With DFT-r2SCAN, we obtain for a neutral Mn-on-Ni antisite (site 2 of 2) in MnNi3 [I4/mmm] (32-atom cell) (remark: not the ground state; doubtful: the run may have ended in a false, metastable or unconverged electronic or spin state) a density of states within about 0.4 eV of the Fermi energy of 0.812 states/eV per atom, a spin polarisation in the vicinity of the Fermi level of -49.19 % and a net μ_spin per cell of 47.17 Bohr magnetons.

Calculations on the point defect Fe_Ta (3-fold site) in AlTa4C3 MAX phase (dopant: Fe, 4.17%) with DFT-r2SCAN yield a density of states within about 0.4 eV of the Fermi energy of 0.288 states/eV per atom.

With DFT-PBEsol, we obtain for a neutral Al-on-As antisite (site 1 of 5) in In2GaAl2As5 [Imm2] (30-atom cell, from the pure elements) (remark: doubtful) an energy of formation of 2.97 eV.

With DFT-HSE06, we obtain for the point defect V_S^{0} (site 1 of 2) in a sheet of Pt2SSe3 (36-atom host supercell) a separation of the outermost nuclei along the surface normal of 2.783 Å, an average nearest-neighbor outward relaxation at the defect site of -0.007 Å and a largest atomic shift in the host crystal of 0.055 Å.

Calculations on the point defect Cl_N (site 4 of 4) in monoclinic Nb6TaC3N4 [Cm, no. 8] (1 out of 12) with DFT-HSE06 yield a density of states within about 0.4 eV of the Fermi energy of 0.355 states/eV per atom.

With DFT-HSE06, we obtain for Cu2Al2Se3Te [C2] a calculated largest energy gap near the Fermi level of 2.112 eV and a calculated energy gap between occupied and unoccupied states of 2.112 eV.

With DFT-HSE06, we obtain for TaPtAl [F-43m] a longitudinal wave speed c_L in a polycrystal of 5.085 km/s, a polycrystalline transverse sound velocity of 2.749 km/s and a Debye temperature derived from elastic moduli of 347.2 K.

Calculations on the point defect V_Te^{0} (site 1 of 6) in trigonal Bi2Sb4Se3Te6 [P3m1, no. 156] (45-atom cell, μ_i = μ_i(pure element)) with HSE06+D3(BJ) (remark: doubtful: it includes the strain energy of another functional's geometry) yield an energy of formation of 2.17 eV.

With DFT-PBEsol, we obtain for the point defect Hf_Gd in cubic NiGdSb (1 out of 8) (remark: doubtful) a highest spin moment of any atom of 6.801 Bohr magnetons.

With DFT-PBEsol, we obtain for hexagonal ZnRbP (11-20) [P-6m2, no. 187] (6.1 Å thick layer) a calculated band gap of 1.15 eV.

With DFT-r2SCAN, we obtain for the point defect Bi_Sn in a sheet of SnZrHfS6 (1 out of 4) an electron work function of 6.87 eV.

Calculations on the point defect V_Ra^{0} in trigonal Sr2RaS3 [P-3m1, no. 164] (24-atom host supercell) with DFT (LDA) (remark: doubtful: the moment doesn't fit the electron count, so bands are partly filled on this k-mesh) yield a net μ_spin per cell of 1.564 Bohr magnetons and a highest spin moment of any atom of 0.161 Bohr magnetons.

Calculations on monoclinic Al3Cu7 (1 0 0) [C2/m, no. 12] (6.4 Å thick layer) with HISS (remark: doubtful) yield a density of states within about 0.2 eV of the Fermi energy of 0.311 states/eV per atom.

With DFT-HSE06, we obtain for tetragonal NiIr3 (1 0 0) [I4/mmm, no. 139] (3.7 Å thick layer) (remark: doubtful: it includes the strain energy of another functional's geometry) a specific surface energy of 2.98 J/m^2.

Calculations on orthorhombic RuCo5TiTa [Pmm2, no. 25] with DFT-r2SCAN yield a density of states within about 0.4 eV of the Fermi energy of 1.233 states/eV per atom.

With DFT-PBEsol, we obtain for the (110) surface of MgZrPd2 [Fm-3m] (11.4 Å film) a density of states within about 0.2 eV of the Fermi energy of 0.730 states/eV per atom.

Calculations on tetragonal NiRuScSi2 [I-4m2, no. 119] with DFT-PBEsol yield a single-crystal elastic constant C33 of 301.8 GPa, a single-crystal elastic constant C44 of 81.27 GPa, a Poisson's ratio (Voigt–Reuss–Hill average) of 0.289, a longitudinal wave speed c_L in a polycrystal of 6.860 km/s, a polycrystalline transverse sound velocity of 3.739 km/s and a Debye temperature derived from elastic moduli of 510.1 K.

Calculations on the (101) surface of WMo9 [P4/mmm] (9.2 Å film) with DFT-HSE06 (remark: doubtful: it includes the strain energy of another functional's geometry) yield a specific surface energy of 3.66 J/m^2.

Calculations on orthorhombic HgCdCs4Te4 [I222, no. 23] with DFT-r2SCAN yield an atomic volume of 46.7 Å3/atom.

Calculations on rhombohedral Ni4SrO8 [R-3m, no. 166] with DFT-PBEsol yield a density of states within about 0.4 eV of the Fermi energy of 0.655 states/eV per atom, a spin polarisation in the vicinity of the Fermi level of 45.62 % and a highest spin moment of any atom of 0.917 Bohr magnetons.

With DFT-HSE06, we obtain for monoclinic Pd2Ge2S4TeSe [Cm, no. 8] (remark: doubtful) a harmonic average of the effective mass of holes over crystal directions of 3.501 m₀.

Calculations on the point defect S_i^{0} in hexagonal AlCdLa3S7 [P63, no. 173] (24-atom cell, μ_i = μ_i(pure element)) with PET-OMAD-S (machine-learned potential) yield an energy of formation of 1.03 eV.

With DFT (LDA), we obtain for cubic ScCs3F6 [Fm-3m, no. 225] an atomic volume of 20.7 Å3/atom.

Calculations on a neutral O vacancy in K2MgC2O6 [R-3m] (44-atom cell) with DFT-r2SCAN yield an average nearest-neighbor outward relaxation at the defect site of -0.132 Å and a largest atomic shift in the host crystal of 0.134 Å.